Simulation summary

HSE06 ΔSCF on r2SCAN+rVV10 geometries run on amorphous HfO2 with 6.7 F atoms/nm², surface Hf atom (bonded to 7 O, and to F of the adsorbate; 3.8 Å below the adsorbate-free surface's top heavy atom) beside intact adsorbed F2, adsorption density 0.84 nm⁻² (remark: its lab check passed, but had no case like this; one small patch, and a learned potential made the glass; the surface is metastable, as it has a lower form; partly dissociated, with a bond stretched by over 18%; at best metastable, as a reacted form is lower; less sure for a transition metal in a compound) finished: XPS chemical shift of Hf 4f7/2 from the substrate component = 0.63 eV